Calculated properties

With MVS, we obtain for Pd₈CoMn₂ [C2/m] a magnetization M of 1.1 Bohr magnetons per atom.